Calculated properties

| crystal | space group | theory | electron band mass [mₑ] |
|---|---|---|---|
| tetragonal Hf1 O2 Pb1 S1 | P4/mmm | AM05 | 0.17 |